{"compound": "YRh2GeSi", "space_group": "I4mm", "method": "r2SCAN", "C_abs/V of a small sphere in water (400–700 nm) [μm²/μm³]": 20, "C_abs/V of a small sphere in water (700–1350 nm) [μm²/μm³]": 5.2}